PET-OMat-S (machine-learned potential) gives CoMn4Li7O12 (#5) ((001)-plane biaxial strain: +1%) (remark: not the ground state) a ΔE vs. the undeformed cell of 1.692 meV atom⁻¹ and an average of the two in-plane principal stresses (tension taken as positive) of 3.021 GPa.
PET-OMat-S (machine-learned potential) predicts that CuLiS (#131) has a mean atomic volume of 14.4 A^3/atom.
PET-OMat-S (machine-learned potential) gives Fe4CoPt5 (P4/mmm) a mean atomic volume of 13.0 A^3/atom.
PBE+D3(BJ) predicts that Al2AsSb (P-4m2) has a CBM effective mass of 0.14 m_e.